DFT results

Sn₃GePb₁₀ (R3m); DFT-PBEsol; theoretical band gap Eg 0.0 eV
Ga₂In₂B₂AsSb₅ (Pmm2), at p = 4.5 GPa; WC; theoretical band gap Eg 0.0 eV
Ba8Cu3Au3Zn2 (P1); DFT-PBEsol; theoretical band gap Eg 0.0 eV
Pd₂AuTe₆ (P3̄1m); r²SCAN+rVV10; theoretical band gap Eg 0.0 eV
Mn₂C (Pnnm), up-up-down-down magnetic structure; DFT (r2SCAN); theoretical band gap Eg 0.0 eV
GaNbF8 (Amm2), on the lattice of InNbF8; r²SCAN+rVV10; theoretical band gap Eg 3.4 eV
CrAsS₂ (C2/m); r²SCAN+rVV10; theoretical band gap Eg 0.0 eV
SrCu₂SiS₄ (P4̄2₁m); HSEsol; theoretical band gap Eg 0.0 eV; vs observed: SrCu2SiS4 (trigonal): band gap = 3.04 eV
PbMn2Cl6 (P-31m), +2% uniaxial strain along [0001]; hybrid DFT (HSE06); theoretical band gap Eg 4.1 eV
Pb₃SnZn₂Te₆ (P3m1); DFT-PBEsol; theoretical band gap Eg 0.0 eV
Ti₄CoHg (P4/mmm); DFT-PBEsol; theoretical band gap Eg 0.0 eV
Nb₃Ru (Pm3̄n), +1% [111] uniaxial strain, lateral dimensions fixed; DFT (r2SCAN); theoretical band gap Eg 0.0 eV